Task: estimate the DFT-PBEsol result for a neutral La vacancy in tetragonal MgLa2Sn9 in P4/mmm, no. 123 (periodic cell with 24 atoms).
Answer: density of states N(E) averaged over approximately EF ± 0.4 eV 0.517 states/eV per atom

Q: What does HISS give for a substitutional C impurity at the N site (site 3 of 3) in trigonal HfTa5N6 in P-3m1, no. 164 (1 out of 24) (remark: doubtful: the cell isn't fully relaxed)?
A: The density of states N(E) averaged over approximately EF ± 0.4 eV is 0.232 states/eV per atom.

Q: What does DFT-PBEsol give for the (110) surface of orthorhombic RuSn4 in Ccce, no. 68 (10.9 Å slab)?
A: The mean nearest-neighbour (NN) spacing is 2.668 Å, the vertical distance between the film's topmost and bottommost nuclei is 9.986 Å and the shortest interatomic contact is 2.610 Å.

Q: What does DFT-PBEsol give for a neutral Sc self-interstitial in orthorhombic Sc3Se in Pnma, no. 62 (Se-rich case, periodic cell with 32 atoms)?
A: The defect formation enthalpy ΔHf is 3.63 eV.